Calculated properties

- orthorhombic LaInAl [Pnma], neutral vacancy on the In sublattice, 24-atom simulation cell: r2SCAN+D3(BJ)+SOC electronic density of states near the Fermi level (within about 0.4 eV) 0.663 states/eV per atom
- orthorhombic V2W3CN4 [Amm2], O substitutional on N (site 3 of 4), site fraction 1/20: PBEsol (remark: doubtful: the average over energy may be far from the value at the Fermi level itself, and can even change the other way) electronic density of states near the Fermi level (within about 0.4 eV) 0.396 states/eV per atom